Within r2SCAN+rVV10, the reaction Al(CH3)2* → AlCH3* + CH3* (decomposition of an adsorbed fragment; the group's CH3 moves to a surface Ga atom that is two bonds from its site, and its Al atom bonds to a surface As atom that is bonded to its site) at a threefold atom at the trench's edge and the dimer atom that it bears (Ga-CH3 and As-Al(CH3)2) on otherwise bare β2(2×4)-reconstructed GaAs(001) surface (2.55 nm² simulation cell) (remark: the surface rearranged as it relaxed) is found to have a transition-state interatomic distance of the C–Ga bond made in the reaction of 2.06 Å, a transition-state interatomic distance of the Al–As bond made in the reaction of 2.35 Å, a TS bond length of the Al–C bond that is cleaved of 2.44 Å and a lower bound on the TS imaginary frequency of 130 cm-1.